DFT results

formula & symmetry & case & theory & result \\
\hline
Zr2HgGe2Te2 & I4/mmm & - & r²SCAN & formation energy -0.8 eV/atom \\
AgS4SbTl2 & Cc & - & r2SCAN+rVV10 & shear modulus 7.9 GPa; Young's modulus 21.1 GPa \\
InTaSe2 & P-6m2 & - & r²SCAN & density 8.28 g/cm³; energy above competing phases 24 meV/atom; cohesive energy 4.57 eV/atom; states at Fermi level 0.36 per eV per atom \\
CdCsSe3Sm & Cmcm & - & r²SCAN & formation energy -1.6 eV/atom \\
CaLiN & Pnma & - & HSE & calculated least direct gap 2.40 eV \\
Ag5I6Li & P3m1 & - & HSE & calculated band gap 2.7 eV \\
Cr2GePt & P4/mmm & - & GGA-PBE & volume 14 Å³/atom \\
ordered Hf0.5Zr0.5OF2 & C2 & no spin & r²SCAN & calculated least direct gap 5.31 eV \\